DFT results

DFT-PBE predicts that Pb4SSe2Te (Pmmm) has a computed band gap of 0.2 eV.
PET-MAD-S 1.6 (machine-learned potential) predicts that the neutral point defect V_Si (site 1 of 5) in ordered WGe₀.₂₅Si₁.₇₅ (Amm2, orthorhombic) (24-atom cell, from the pure elements) has a defect formation energy of 1.7 eV.
DFT-PBEsol predicts that a (112̄0)-oriented surface of ordered Mg₀.₅Hg₀.₅O (P3m1, trigonal) (10.1 Å film) has a surface energy of 0.6 J/m2.
PBEsol0 predicts that normal spinel Ga₂MgO₄ has a computed widest gap near the Fermi level of 5.716 eV and a computed gap between filled and empty levels of 5.716 eV.
DFT-PBEsol gives a (010)-oriented surface of HfNTi (Cmmm, orthorhombic) (11.3 Å film) a density of states within about 0.2 eV of the Fermi level of 0.830 states/eV per atom.
HSE06@PBE gives a (112̄0)-oriented surface of ordered CdSe₀.₅Te₀.₅ (R3m, rhombohedral) (8.9 Å film) a computed smallest direct gap of 2.042 eV.
SevenNet-0 (machine-learned potential) predicts that the (0001) surface of ScCd3 (P63/mmc) (7.4 Å film) has a surface energy of 0.7 J/m2.
DFT (LDA) gives the (010) surface of ScInN2 (C2/m) (8.0 Å film) a mean distance to the nearest neighbour of 2.158 Å, a distance between the film's outermost nuclei of 6.439 Å and a shortest distance between two atoms of 2.024 Å.
PET-OMAD-S (machine-learned potential) gives Al₂Ga₂Sr (Imm2, orthorhombic) a volume of 21 Å³/atom.
DFT-PBE predicts that a (112̄0)-oriented surface of CTaW (P3m1, trigonal) (7.7 Å film) has a density of states within about 0.2 eV of the Fermi level of 0.698 states/eV per atom.
LAK gives a (112̄0)-oriented surface of Mg₃P₂ (P3̄m1, trigonal) (12.4 Å film) an electron affinity of 2.9 eV.
DFT-PBEsol predicts that Au₄GeSc₄Sn₃ (P4̄3m, cubic) has a bulk modulus of 103 GPa.